Computed values

Task: estimate the DFT-LDA result for Ni$_{3}$Si [Fm$\bar{3}$m] (keeping the Fe$_{3}$Si lattice).
Answer: magnetization M 0.00 Bohr magnetons per atom

Q: What does r2SCAN+rVV10 give for super-tetragonal BiFeO$_{3}$ (-1.5% strain applied along the [100] axis)?
A: The magnetization M is 0.00 Bohr magnetons per atom.
Measurements on BiFeO3 (perovskite) find a saturation moment per atom of 0.01 μB (in a saturating field, 5 K, weak ferromagnetism of canted antiferromagnet, epitaxial film, SQUID magnetometry).